| formula | space group | case | method | remark | result |
|---|---|---|---|---|---|
| cubic rhodium metal | #225 | diffusion of interstitial Br, under 1 bar each of HBr and H2, as if the solution stayed dilute and no compound formed | PBEsol + harmonic transition-state theory on rescaled r²SCAN geometries and vibrations | not checked against measurements; the small cell strains the interstitial, raising its energy; the small cell strains the saddle, raising its energy | log10 permeability in atoms/(m·s) at 100 °C -105.8; log10 permeability in atoms/(m·s) at 400 °C -50.9; log10 permeability in atoms/(m·s) at 800 °C -25.4 |
| low-density a-InGaZnO4 model with ρ = 4.75 g·cm⁻³ | - | In atom (with a share of the trapped electrons; neighbours O at 2.11 and 2.21 Å; nearest metal Zn at 2.66 Å; 2.28 Å from the defect) at an O vacancy holding one H (charge -1; as H on metal; the missing O was bonded to 2 In and 1 Zn; nearest metals Zn at 1.8 Å, In at 2.3 Å, In at 2.3 Å, Ga at 3.2 Å and Ga at 3.7 Å) | LAK ΔSCF on r²SCAN geometries | not checked against measurements; a learned potential made the glass; metals trap two of the electrons, and in HSE06 such forms are almost never as stable as charge +1; without the cell's charged background, about 0.2 eV higher per unit of positive charge | In 3d binding energy relative to the average for indium in the defect-free film -0.07 eV |
| HfO2 (polar orthorhombic Pca2₁) doped with Ba on 3.12% of the cation sublattice and charge-balanced by vacancies on 1.56% of O sites | - | (111) film at 0% biaxial strain, one quasi-random Hf31BaO63 cell, single domain, axis 1 the long one and 3 along the polarization as counted from fluorite | r²SCAN+rVV10 | not checked against measurements | C44 95 GPa; C55 92 GPa; C66 127 GPa |
| gas-phase reaction CHCCHCHCCH → CHCCHCCCH + H | - | - | a collision-limit estimate on r²SCAN-D4//PBE0-D3(BJ) with Lindemann falloff | not checked against measurements | log10(k_max / s⁻¹) at 300 °C in 100 Pa N2, with k_max an upper bound on the rate constant -17.9 |
| hcp Ru(10-11) under a thin melt-quenched Al2O3 layer | - | layer of 52 atoms per nm², mean of 2 samples, cut with its top layer 0.34 Å above the next, 105 Å² surface cell | r²SCAN + Boltzmann transport | this method missed its lab check; a learned potential made the layer | 1 − p, with p the Fuchs specularity parameter (0 for specular reflection) 0.780; ⟨Δρ·d⟩ per surface, average over current directions, thick film 7.03 μΩ cm nm; one surface's contribution to (ρ − ρ0)d in a thick film with current along [1-210] 7.07 μΩ cm nm; one surface's contribution to (ρ − ρ0)d in a thick film with current along [10-1-2] 6.99 μΩ cm nm |
| hydroxylated monoclinic ZrO2(-111), with 4.5 bridging OH per nm² | - | reaction [C4H9S]* + Ru(EtCp)2 → EtCp* + [C4H9S]Ru(EtCp)* (Ru(EtCp)2 = bis(ethylcyclopentadienyl)ruthenium) at a full inhibitor layer of butanethiol (bound by BuSH + OH* → C4H9S* + H2O; 3.0 per nm²), less one molecule per cell,, 1.33 nm² cell | r²SCAN+rVV10 | not checked against measurements; the separated products may be too high | energy of the separated products relative to the separated reactants 2.88 eV |
| α-quartz SiO2(0001) with 9.7 geminal silanols per nm² | - | etch step (*O)2SiF2 + CF2(g) → (*O)SiF2-CF2-*O (CF2 inserting into the Si-O back bond), 1.44 nm² cell | HSE06-D3(BJ)//r²SCAN+rVV10 with a ωB97M-V cluster correction | r2SCAN+rVV10 missed its lab check on barriers; a higher saddle may lie on the way | energy barrier from the adsorbed reactants to the transition state 1.47 eV; energy of the transition state with respect to the infinitely separated reactants 1.03 eV; Ea,rev 1.09 eV |
| p(2×1)-O/Mo(110) (0.5 ML, threefold hollow) | - | C atom (in C4H9S; bonded to 2 H and 2 C; one of 2 alike) of reacted BuSH (split into C4H9S (on Mo) and H (on Mo)), coverage 0.89 per nm² | r²SCAN+rVV10 | other products may be lower | r(C-H) 1.10 angstrom; minimum bond distance r_min(C–C) 1.52 angstrom; largest bonded C–C distance 1.53 angstrom; Δz above the uppermost heavy atom of the adsorbate-free surface 2.9 angstrom |